amorphous Al2O3 on cubic bixbyite In2O3(001), O atom (bonded to 4 Al at 1.85 to 2.11 Å; 4.6 Å from the defect's centre; 5.1 Å into the amorphous Al2O3 from the interface) at an O vacancy (charge 0; 1.9 Å into the amorphous Al2O3 from the interface) in a stack
functional: PBEsol ΔSCF on HSE06 geometries
remark: atoms' shifts narrowly missed their lab check; one small model of the interface; includes this model's interface dipole
core-level O 1s binding-energy shift (relative to the mean line inside the bixbyite In2O3 without the defect): 1.59 eV
initial-state part of the O 1s shift (relative to the mean line inside the bixbyite In2O3 without the defect): 0.39 eV
final-state (screening) part of the O 1s shift (relative to the mean line inside the bixbyite In2O3 without the defect): 1.20 eV

ordered Mg0.125Zn0.875Se (F-43m, no. 216), interstitial oxygen atom, ordered phase of the alloy
functional: HSE06 hybrid DFT
remark: a further charge may be stable; a lower state may be missing; this method missed its lab check
highest stable charge: 0.00 e
lowest stable charge: -2 e

α-cristobalite SiO2(101) surface with 4.9 single silanols/nm², etch step (*O)SiF3 + FNO(g) → *ONO + SiF4(g) (FNO breaking the last Si-O back bond; once the site has reacted with 2 HF), periodic slab with a lateral area of 1.63 nm²
functional: r²SCAN+rVV10
remark: the saddle may be that of another motion
zero-point correction to the activation barrier (from the adsorbed state): 0.00 eV
zero-point correction to the transition-state energy (relative to the separated reactants): 0.04 eV

6-atom Co cluster on TiN(111) terminated by a complete NH layer at the positions of the next N layer, minimum-energy configuration found, non-reacted with the surface
functional: RPBE
remark: the same calculation in r2SCAN+rVV10 missed its lab check; the intact adatom is only metastable; rests on an intact structure that is metastable against reacting with the surface; an idealized termination
binding energy per atom against isolated adatoms (positive if bound): 0.17 eV
energy to detach one atom as an isolated adatom: 0.05 eV

HfSi by thermal ALD from HfCl4 (first pulse), Si2Cl6 (second pulse) and H2 (third pulse) on the Si-terminated HfSi(210) surface (axes b < c < a), doses: 10 Pa for 2 s then 100 Pa for 10 s then 100 Pa for 10 s, with 5 s purges
functional: a mean-field microkinetic model on rev-vdW-DF2 (worse than guessing on published processes)
remark: this model missed its lab check; some by-products' volatility is assumed; saturation is unsure, as dense layers rebuild the surface; no growth of HfSi; that may be false, as this functional puts deposition too far uphill; the amount may depend on the film's assumed reach
net Hf growth per cycle (300 °C): 0.00 atoms/nm²
net Si growth per cycle (300 °C): 0.00 atoms/nm²
net Hf growth per cycle (400 °C): 0.00 atoms/nm²
net Si growth per cycle (400 °C): 0.00 atoms/nm²

amorphous Al2O3 with 7.2 OH per nm², band of the O-H stretch of OH bonded to Al and Hf (one mode per cell) at the reacting site after the step O-H* + HfCl4 → O-HfCl3* + HCl, 1.1 nm² cell
functional: r²SCAN+rVV10
remark: such values missed their lab check in r2SCAN+rVV10; one small patch, and a learned potential made the glass; other bonds also changed, which the equation doesn't show; the product may have lower forms
harmonic wavenumber: 3829 cm-1
anharmonic wavenumber (Morse estimate): 3643 cm-1
harmonic wavenumber with D in place of H: 2788 cm-1

HfSe2 with a parallel MgBr2 layer on top displaced halfway from AbC AbC to AbC BcA registry, stacking written from the bottom layer up, anion sites capitalized, lattice mismatch fully accommodated by strain
functional: rev-vdW-DF2
remark: not checked against measurements; sensitive to the choice of valence shells
energy relative to AbC AbC stacking: 17.25 meV per unit cell
interlayer spacing between the facing atomic planes: 3.314 Å

non-crystalline In–Ga–Zn oxide with [In]:[Ga]:[Zn] = 1:3:6, Zn atom (bonded to 4 O; 3.39 Å from the defect) (the higher in shift of 2 such) at an O vacancy holding one H (charge -1; as H on metal; the missing O was bonded to 1 Ga and 2 Zn; nearest metals Ga at 1.8 Å, Zn at 1.9 Å, Zn at 2.5 Å, Ga at 2.9 Å and Zn at 3.4 Å)
functional: r2SCAN meta-GGA
remark: not checked against measurements; a learned potential made the glass; it may ionize in a larger cell; metals trap two of the electrons, and in HSE06 such forms are almost never as stable as charge +1; without the cell's charged background, about 0.2 eV higher per unit of positive charge; with the core hole its sign may differ
initial-state Zn 1s binding-energy shift (relative to its element's mean in the defect-free film): 0.44 eV
initial-state Zn 1s binding-energy shift (relative to the same atom without the defect): 0.15 eV

oxidative reaction between the HO2⁻ ion and the Si–H bond of Si(SiH3)3–H (a molecular model of silicon) in aqueous medium, 6 additional explicit water molecules, 1 M etchant, single-step oxidation
functional: r²SCAN-D4/SMD//B3LYP-D4
remark: this method missed its lab check
Gibbs energy of the reactant complex relative to the separated reactants (25 °C): 21.0 kJ/mol
Gibbs energy of the transition state relative to the separated reactants (Si-O forms, H-O forms, Si-H breaks and O-O breaks, 25 °C): 54.6 kJ/mol
Gibbs energy of the product complex relative to the separated reactants (25 °C): -399.2 kJ/mol

non-crystalline In–Ga–Zn oxide with [In]:[Ga]:[Zn] = 2:1:2, metal with a share of the trapped electrons at an O vacancy holding one H (charge -1; with two electrons trapped on metals)
functional: LAK on r²SCAN geometries
remark: such values missed their lab check, which had only other elements; a learned potential made the glass; most sites may ionize in a larger cell; some sites aren't minima in HSE06; some sites include a lasting rearrangement of the glass; most sites are probably less stable than at charge +1
size of the quadrupole coupling C_Q of ¹¹⁵In (mean over the 3 sites where it's bonded to 4 O and 1 H): 235 MHz
size of the quadrupole coupling C_Q of ¹¹⁵In (mean over the 5 sites where it's bonded to 5 O): 252 MHz

monoclinic ZrO2, vanadium hopping between interstitial positions, path: the lowest for long-range travel along one line, charge +2
functional: r2SCAN meta-GGA
remark: a rival form or path lies close; the supercell may bias an open shell's anisotropy; not checked against measurements
lowest principal value of the saddle's elastic dipole less the ground state's orientation average (positive if it expands the crystal): 2.4 eV
middle principal value of the saddle's elastic dipole less the ground state's orientation average (positive if it expands the crystal): 6.7 eV
highest principal value of the saddle's elastic dipole less the ground state's orientation average (positive if it expands the crystal): 26.0 eV

AuAl2 (Fm-3m), dissolved Si, rich limits set by the pure elements or spontaneous vacancies, ignoring other compounds
functional: RPBE on r²SCAN geometries
remark: the same calculation in r2SCAN missed its lab check
equilibrium activation energy of diffusion by Al vacancies, from its most stable site (Au-rich): 1.68 eV
equilibrium activation energy of diffusion by Al vacancies, from its most stable site (Al-rich): 2.99 eV

m-phase HfO2(001) on an amorphous SiO2 layer, Hf atom (bonded to 4 O at 1.95 to 2.24 Å and 1 Hf at 3.16 Å; 1.7 Å from the defect's centre; 1.0 Å into the monoclinic HfO2 from the interface) at an O vacancy (charge -1; spin moment 1 μB; 0.8 Å into the monoclinic HfO2 from the interface) in a stack
functional: HSE06 hybrid DFT
remark: one small model of the interface
intrinsic-atomic-orbital (IAO) charge of Hf (ground state): 1.17 e

gas-phase reaction Rh(C2H4)2(acac) + SiH2Cl2 → RhH(SiHCl2)(C2H4)2(acac), acac: acetylacetonate
functional: ωB97X-D3(BJ)
Hirshfeld charge on the Rh in the first reactant: 0.36 e
Si-H distance (reacting bond in the second reactant): 1.47 Å
Si-H Mayer bond order (reacting bond in the second reactant): 0.94
Hirshfeld charge on the Si in the second reactant: 0.35 e

gas-phase ligand exchange Ir(acac)3 + BH3 → IrH(acac)2 + BH2OC(CH3)(CHC(CH3)(O)), acac: acetylacetonate
functional: PBE0-D3(BJ)//ωB97X-D3(BJ)
remark: not checked against measurements
transition-state enthalpy at 298 K (relative to the separated reactants, singlet path, step 2 of 2): -43.4 kJ/mol

diamond cubic Si (Fd-3m), S on Si's site next to interstitial Cl, in its lowest form at each charge
functional: DD-r²SCAN
lowest principal value of the elastic dipole (positive if it expands the crystal) (charge 0): 4.6 eV
middle principal value of the elastic dipole (positive if it expands the crystal) (charge 0): 9.2 eV
highest principal value of the elastic dipole (positive if it expands the crystal) (charge 0): 25.6 eV